GGA-PBEsol gives Ba4PoTe3 in Pm-3m, No. 221 (+2.4% equibiaxial strain in (001)) a volume of 44.3 Å^3/atom.
HSE06 hybrid DFT predicts that AuGaTe2 in I-42d has a volume of 29.9 Å^3/atom.
DFT-LDA gives Li2TeI6 in P-31m a volume of 32.0 Å^3/atom.
BEEF-vdW gives BaLaRh2Ge2 in P4mm, No. 99 a volume of 24.4 Å^3/atom.
optPBE-vdW gives B3 beryllium sulfide (-1.5% equibiaxial strain in (111)) a volume of 14.3 Å^3/atom.
PET-MAD-S 1.6 (machine-learned potential) predicts that MoZn2 in R-3m, No. 166 has a volume of 14.4 Å^3/atom.
PET-MAD-S 1.6 (machine-learned potential) predicts that Zn2SnTe2Se2 in P2, No. 3 (at 6 GPa) has a volume of 25.6 Å^3/atom.
MACE-MPA-0+D3(BJ) (machine-learned potential) predicts that NaAlHf2O6 in R3, No. 146 has a volume of 11.5 Å^3/atom.
mBEEF gives CaLaAuGa in F-43m, No. 216 a volume of 25.5 Å^3/atom.
r2SCAN meta-GGA predicts that Pb4SeS2Te in Cmmm, No. 65 has a volume of 29.5 Å^3/atom.
r2SCAN meta-GGA predicts that AgAu2SF2 in Immm, No. 71 has a volume of 16.9 Å^3/atom.
GGA-PBEsol predicts that Cu8Ga in I4/mmm has a volume of 11.6 Å^3/atom.
HSE06 hybrid DFT predicts that Ba2InPO6 in Fm-3m, No. 225 (+0.75% equibiaxial strain in (001)) has a volume of 12.3 Å^3/atom.
HISS gives CdHg4Se4Te in I-4m2, No. 119 a volume of 29.9 Å^3/atom.
HSE06 hybrid DFT gives Pt3Si in I4/mcm a volume of 14.6 Å^3/atom.
r2SCAN meta-GGA predicts that RuRhPt4Al6 in I4/mmm has a volume of 14.0 Å^3/atom.
PET-MAD-S 1.6 (machine-learned potential) gives Cd2GeSe4 in I-42m a volume of 28.7 Å^3/atom.
PET-OMat-S (machine-learned potential) predicts that Hf2SbAsBi2 in P4mm, No. 99 has a volume of 25.4 Å^3/atom.
PBEsol+D3(BJ) gives CuCNTe in R3m, No. 160 a volume of 22.0 Å^3/atom.
DFT-LDA gives ScGe in Cmcm a volume of 18.0 Å^3/atom.
HSE06 hybrid DFT predicts that SrCa3Au4Sb4 in Fmm2 has a volume of 27.1 Å^3/atom.
r2SCAN+rVV10 gives Ca6SiGeO2 in Fm-3m a volume of 20.6 Å^3/atom.
GGA-PBEsol predicts that BaLa2SnO6 in R3, No. 146 (-1.5% strain applied along the [0001] axis) has a volume of 16.5 Å^3/atom.
PET-OMat-S (machine-learned potential) predicts that Hf2ZrN in Immm, No. 71 has a volume of 17.7 Å^3/atom.